With transition-state theory on RPBE with r²SCAN+rVV10's prefactor, we obtain for Pt/Cu(110) (single adatom, 3% biaxial compression) (remark: not checked against measurements; the adatom is metastable, as it's lower once it enters or rearranges the surface; the prefactor is assumed, and may be tenfold off; only a scale, as the barrier is under 3 kT) a single-path rate of place exchange between adatom and surface atom at 400 °C of 1.3e+11 s⁻¹.